First-principles data

A substitutional technetium atom in diamond (C) (charge 0, spin 1/2, about D2d symmetry, nucleus: C with 4 C at 1.52 to 1.54 Å, 5.06 Å from the atom with the most spin, mean of 4 alike) was studied in HSE06, where its isotropic ¹³C hyperfine coupling a equals 1.92 MHz, its axial ¹³C hyperfine coupling b (A∥ = a + 2b) equals 0.22 MHz, its net spin on the atom (in its Voronoi cell) equals 0.001 electrons and its net p spin on the atom (in its PAW sphere) equals 0.001 electrons.
A cobalt dopant on a silicon site in beta-SiC (3C polytype, charge -2, spin 3/2, about Td symmetry, nucleus: C with 4 Si at 1.87 to 1.90 Å, 3.61 Å from the atom with the most spin, mean of 12 alike) was studied in PBEsol on HSE06 geometries, where its isotropic ¹³C hyperfine coupling a equals 1.35 MHz, its axial ¹³C hyperfine coupling b (A∥ = a + 2b) equals 0.20 MHz and its net spin on the atom (in its Voronoi cell) equals 0.006 electrons.